DFT results

HSE06 hybrid DFT predicts that Sr2Sn4Sb3As [No. 8] has a ΔH_mix relative to SrSn2Sb2 (R-3m) and SrSn2As2 (R-3m) of 8.467 meV/atom.